LAK on r²SCAN geometries predicts that the F-43m InAs host with tin incorporated at 3.12% of the indium lattice positions (5.6×10²⁰ cm⁻³) (periodic array of neutral dopants, at the undoped r2SCAN+rVV10 lattice, no spin-orbit coupling) (remark: not checked against measurements) has a shift of the valence band edge on doping (aligned at the host's cores) of -0.039 eV, a spectral weight kept by the valence band edge of 100 %, a share of the valence band edge on Sn of 0.5 %, a shift of the conduction band edge on doping (aligned at the host's cores) of -0.102 eV, a spectral weight kept by the conduction band edge of 96 % and a share of the conduction band edge on Sn of 3.1 %.

r²SCAN predicts that Ge (Fd-3m) doped with 1.85 at.% substitutional P (8.1×10²⁰ cm⁻³) (periodic array of neutral dopants, at the undoped r2SCAN lattice, no spin-orbit coupling, conduction band edge taken at L) (remark: not checked against measurements) has a shift of the valence band edge on doping (aligned at the host's cores) of -0.071 eV, a spectral weight kept by the valence band edge of 98 %, a share of the valence band edge on P of 1.3 %, a shift of the conduction band edge on doping (aligned at the host's cores) of -0.138 eV, a spectral weight kept by the conduction band edge of 90 % and a share of the conduction band edge on P of 5.8 %.

r²SCAN predicts that GaN (P63mc) with Mg on 1.39% of the Ga sites (6.1×10²⁰ cm⁻³) (periodic array of neutral dopants, at the undoped r2SCAN lattice, no spin-orbit coupling) (remark: not checked against measurements) has a shift of the valence band edge on doping (aligned at the host's cores) of 0.043 eV, a spectral weight kept by the valence band edge of 92 %, a share of the valence band edge on Mg of 0.3 %, a shift of the conduction band edge on doping (aligned at the host's cores) of 0.050 eV, a spectral weight kept by the conduction band edge of 99 % and a share of the conduction band edge on Mg of 0.1 %.

TASK on r²SCAN geometries predicts that Sn-doped GaAs (F-43m, 6.25% of Ga sites substituted, 1.4×10²¹ cm⁻³) (periodic array of neutral dopants, at the undoped r2SCAN lattice, no spin-orbit coupling) (remark: not checked against measurements) has a shift of the valence band edge on doping (aligned at the host's cores) of -0.056 eV, a spectral weight kept by the valence band edge of 99 %, a share of the valence band edge on Sn of 1.6 %, a shift of the conduction band edge on doping (aligned at the host's cores) of -0.149 eV, a spectral weight kept by the conduction band edge of 93 % and a share of the conduction band edge on Sn of 6.7 %.

TASK on r²SCAN+rVV10 geometries gives 2H-MoS2 (space group P63/mmc) with V replacing 2% of the Mo atoms (3.7×10²⁰ cm⁻³) (bulk layered crystal, periodic array of neutral dopants, at the undoped r2SCAN+rVV10 lattice, no spin-orbit coupling) (remark: not checked against measurements) a shift of the valence band edge on doping (aligned at the host's cores) of 0.054 eV, a spectral weight kept by the valence band edge of 97 %, a share of the valence band edge on V of 3.7 %, a shift of the conduction band edge on doping (aligned at the host's cores) of 0.019 eV, a spectral weight kept by the conduction band edge of 98 % and a share of the conduction band edge on V of 0.9 %.

LAK on r²SCAN geometries predicts that Tl-doped SiGe (F-43m, 6.25% of Ge sites substituted, 1.5×10²¹ cm⁻³) (ordered alloy, periodic array of neutral dopants, at the undoped r2SCAN lattice, no spin-orbit coupling) (remark: not checked against measurements) has a shift of the valence band edge on doping (aligned at the host's cores) of 0.334 eV, a spectral weight kept by the valence band edge of 83 %, a share of the valence band edge on Tl of 10 %, a shift of the conduction band edge on doping (aligned at the host's cores) of 0.113 eV, a spectral weight kept by the conduction band edge of 96 % and a share of the conduction band edge on Tl of 3.1 %.

TASK on r²SCAN geometries predicts that R3m InGaZnO4 with Sn substituted for 6.25% of the In atoms (7.7×10²⁰ cm⁻³) (crystal with Ga and Zn in separate layers, periodic array of neutral dopants, at the undoped r2SCAN lattice, no spin-orbit coupling) (remark: not checked against measurements) has a shift of the valence band edge on doping (aligned at the host's cores) of 0.006 eV, a spectral weight kept by the valence band edge of 100 %, a share of the valence band edge on Sn of 0.0 %, a shift of the conduction band edge on doping (aligned at the host's cores) of -0.113 eV, a spectral weight kept by the conduction band edge of 99 % and a share of the conduction band edge on Sn of 2.8 %.

r²SCAN gives InGaZnO4 (R3m) with Hf on 6.25% of the Zn sites (7.7×10²⁰ cm⁻³) (crystal with Ga and Zn in separate layers, periodic array of neutral dopants, at the undoped r2SCAN lattice, no spin-orbit coupling) (remark: not checked against measurements) a shift of the valence band edge on doping (aligned at the host's cores) of -0.078 eV, a spectral weight kept by the valence band edge of 80 %, a share of the valence band edge on Hf of 0.1 %, a shift of the conduction band edge on doping (aligned at the host's cores) of -0.043 eV, a spectral weight kept by the conduction band edge of 99 % and a share of the conduction band edge on Hf of 0.6 %.